Calculations on an isolated sheet of VS2 (R-3m) (2-layer) with PBE+D3(BJ) yield a density of electronic states g(E) within roughly 0.2 eV on either side of the Fermi level of 0.729 states/eV per atom. Calculations on face-centered cubic Al with DFT (LDA) yield a density of electronic states g(E) within roughly 0.2 eV on either side of the Fermi level of 0.385 states/eV per atom and a ⟨v_F⟩ of 15.06 10⁵ m/s. With DFT (LDA), we obtain for a BaPtSi3(100) slab (I4mm) (6.6 Å slab) (remark: doubtful) a density of electronic states g(E) within roughly 0.2 eV on either side of the Fermi level of 0.511 states/eV per atom. Calculations on the (100) surface of TiNiGe2 (Pmn21) (3.9 Å film) with DFT-PBEsol yield a density of electronic states g(E) within roughly 0.2 eV on either side of the Fermi level of 0.618 states/eV per atom. Calculations on a (100) slab of WMoSi4 (~8 Å slab cut parallel to the {001} planes of the tetragonal parent structure) with SCAN yield a density of electronic states g(E) within roughly 0.2 eV on either side of the Fermi level of 0.370 states/eV per atom. With DFT-PBE, we obtain for a Hf2Au(110) slab (I4/mmm) (9.1 Å slab) a density of electronic states g(E) within roughly 0.2 eV on either side of the Fermi level of 1.317 states/eV per atom. With PBE+D3(BJ), we obtain for an isolated sheet of ReWS4 (Pm) (2-layer) a density of electronic states g(E) within roughly 0.2 eV on either side of the Fermi level of 0.456 states/eV per atom. Calculations on the (010) surface of Mg3Cu5 (Amm2) (12.0 Å film) with DFT-PBEsol (remark: doubtful: the k-mesh, or the interpolation on it, may be too coarse) yield a density of electronic states g(E) within roughly 0.2 eV on either side of the Fermi level of 0.380 states/eV per atom. Calculations on an Al2InGaTe3Se(010) slab (Immm) (5.8 Å slab) with DFT-PBEsol yield a density of electronic states g(E) within roughly 0.2 eV on either side of the Fermi level of 0.391 states/eV per atom. Calculations on a (110) slab of TaNi2 (~11 Å thick, outermost Ni replaced by Al) with DFT-r2SCAN yield a density of electronic states g(E) within roughly 0.2 eV on either side of the Fermi level of 0.678 states/eV per atom. With WC, we obtain for a (111) slab of Fe (~8 Å thick) (remark: doubtful) a density of electronic states g(E) within roughly 0.2 eV on either side of the Fermi level of 2.294 states/eV per atom. With DFT-PBE, we obtain for a WC-type TaN(11-20) slab (7.3 Å slab) a density of electronic states g(E) within roughly 0.2 eV on either side of the Fermi level of 0.529 states/eV per atom.